SrRu2P2 (I4/mmm) (cell and coordinates from the r²SCAN meta-GGA) was studied in hybrid DFT (HSE06), where its mean Fermi velocity vF equals 7.16 ×10⁵ m/s.